DFT results

GFN1-xTB (tight binding) run on ordered In0.5Al0.5P (I-42d), (001) in-plane biaxial strain of +1.5% (remark: without LO-TO splitting) finished: ω_max(Γ) = 394 cm^-1